| compound | case | functional | remark | dissociation energy at 0 K [eV] |
|---|---|---|---|---|
| gas-phase dissociation SnH3(NHMe)⁻ → SnH3 + NHMe⁻ | - | ωB97M-V//ωB97X-D3(BJ) | not checked against measurements; the ion is at best metastable | 2.09 |
| gas-phase dissociation P(iPr)Cl2⁻ → P(iPr)Cl + Cl⁻ | - | ωB97M-V//ωB97X-D3(BJ) | not checked against measurements | 0.85 |
| the gas-phase dissociation GaEt2Cl⁻ → GaEtCl + C2H5⁻ | - | ωB97M-V//ωB97X-D3(BJ) | not checked against measurements | 3.65 |
| the gas-phase dissociation Hacac⁻ → CH3C(O)CHC(CH2)OH⁻ + H | parent molecule: acetylacetone (enol) | ωB97M-V//ωB97X-D3(BJ) | not checked against measurements; more diffuse functions might bind the anion more; the ion is at best metastable; a dipole-bound anion wouldn't show in this basis | 1.64 |
| gas-phase dissociation GaMe2(NC4H8)⁺ → GaMe(NC4H8) + CH3⁺ | ligand: pyrrolidino | ωB97M-V//ωB97X-D3(BJ) | not checked against measurements | 5.89 |
| gas-phase reaction CFI2⁻ → CI2⁻ + F | - | ωB97M-V//ωB97X-D3(BJ) | not checked against measurements | 4.64 |
| F loss from NiF(OH)⁺ to give Ni(OH)⁺ in the gas phase | - | ωB97M-V//ωB97X-D3(BJ) | not checked against measurements | 2.37 |
| gas-phase dissociation SiF3(Me-amd)⁻ → SiF2(Me-amd) + F⁻ | Me-amd: N,N'-dimethylacetamidinato | ωB97M-V//ωB97X-D3(BJ) | not checked against measurements; the ion is at best metastable; a dipole-bound anion wouldn't show in this basis | 3.55 |